Computed values

C40 CrSi2 (P6222), Mg substituting for Si, 1 in 18; PBEsol+DMFT; maximum long-time d-shell magnetic moment in the paramagnetic phase: 0.230 Bohr magnetons; max. d-shell μ$_{inst}$: 1.872 Bohr magnetons
tetragonal diiron boride(101) surface, 4.8 Å film; GGA-PBEsol; electronic density of states near the Fermi level (within about 0.2 eV): 0.834 states/eV per atom; spin polarisation in the vicinity of the Fermi level: -44.35 %; largest local magnetic moment (spin contribution): 2.379 Bohr magnetons
LiCdHgGaTe4 (I-4); WC; computed E$_{gap}$: 0.9 eV
FeCo2 (C2/m), (001) surface, 7.9 Å film; GGA-PBEsol; γ$_{surf}$: 3.0 J m-2
RuSn$_8$ (P$\bar{6}$2m, no. 189); MACE-MPA-0 (machine-learned potential); V/N: 26 Å³ per atom
CaCuSb(11$\bar{2}$0) surface (P6$_3$/mmc, no. 194), 6.6 Å film; GGA-PBEsol; ionization potential (IP): 4.2 eV
ZnHfN2 (R-3m); PET-OMAD-S (machine-learned potential); lowest zone-center optical phonon frequency (negative if imaginary): 91.85 cm^-1
TaNi$_4$Ga(100) surface (C2/m, no. 12), 6.4 Å film; HSE06; electronic density of states near the Fermi level (within about 0.2 eV): 0.385 states/eV per atom
HgTeSe$_2$ (C2/m, no. 12), isolated sheet, 3 layers; LDA; cleavage energy: 0.5 J m-2
Rb$_2$CdZn$_2$S$_4$ (C2/m, no. 12), neutral Zn vacancy, 36-atom cell; HSE06 (remark: doubtful: the moment doesn't fit the electron count, so bands are partly filled on this k-mesh); computed largest eigenvalue gap in the neighborhood of the Fermi level: 2.746 eV; computed gap between the highest occupied and lowest unoccupied levels: 0.000 eV; total magnetization of the cell: 1 Bohr magnetons; largest local magnetic moment (spin contribution): 0.392 Bohr magnetons
RaZnPF(100) surface (P4/nmm, no. 129), 8.3 Å film; r²SCAN; computed E$_{gap}$: 1.4 eV
Mg$_2$ZnS$_2$Se(100) surface (Cmc2$_1$, no. 36), 11.9 Å film; GGA-PBEsol; γ$_{surf}$: 0.6 J m-2
KTlS(100) surface (P2$_1$/m, no. 11), 16.7 Å film; HSE06; average nearest-neighbor distance ⟨d$_{NN}$⟩: 2.931 Å; separation of the film's two opposite outermost atomic planes: 14.56 Å; minimum nearest-neighbour distance: 2.778 Å
Ga3AlBAs5 (Cm), (010) surface, 7.7 Å film; mBEEF; computed E$_{gap}$: 1.2 eV
Ga$_2$Al$_2$AsSb$_3$ (Pmm2, no. 25), neutral Sb on the As site, 32-atom cell, from the pure elements; HSE06 (remark: doubtful: it includes the strain energy of another functional's geometry); defect formation energy: 0.5 eV
A15 Nb$_3$Ir, Ga atom occupying an Ir lattice site, 1 in 8; GGA-PBEsol; electronic density of states near the Fermi level (within about 0.4 eV): 0.792 states/eV per atom
Pt$_2$CuAl (P4/mmm, no. 123), Si atom occupying an Al lattice site, 12.5% Si; r²SCAN; lattice constant a: 3.962 Å; cell parameter along the c axis: 3.496 Å; mean dopant–neighbour distance over the 12 closest atoms: 2.682 Å; volume change per atom: -0.197 %
Nb$_2$VWC$_3$ (R3m, no. 160); N12; electronic density of states near the Fermi level (within about 0.4 eV): 0.429 states/eV per atom
In$_2$Ga$_5$As$_6$Sb (R3m, no. 160), neutral Ga on the As site (site 4 of 6), 42-atom cell; PBEsol0 (remark: doubtful: the moment doesn't fit the electron count, so bands are partly filled on this k-mesh); computed gap between the highest occupied and lowest unoccupied levels: 0.000 eV; total magnetization of the cell: 1 Bohr magnetons; largest local magnetic moment (spin contribution): 0.117 Bohr magnetons
Hf$_3$Ta$_4$C$_7$ (Cm, no. 8), B atom occupying a C lattice site (site 6 of 7), 1 in 21; r²SCAN; substitution energy E$_{sub}$: 0.6 eV
Ti$_2$Rh$_2$CoCuAl$_2$ (P$\bar{4}$m2, no. 115), Pb atom occupying an Al lattice site, 1 in 8; SevenNet-0 (machine-learned potential); substitution energy E$_{sub}$: 2.1 eV
Zr6VGa2 (P-62m), (10-10) surface, 19.6 Å film; vdW-DF3-opt2; WF: 3.8 eV
MgSc$_2$Fe(110) surface (P4/mmm, no. 123), 6.6 Å film; r²SCAN+rVV10; electronic density of states near the Fermi level (within about 0.2 eV): 1.196 states/eV per atom
MgPb2Sn2Se5 (Imm2), neutral Se vacancy (next to 4 Pb and 2 Sn), 30-atom cell; r²SCAN; mean radial displacement of the defect's first coordination shell (positive outward): -0.130 Å; largest displacement of a host atom: 0.320 Å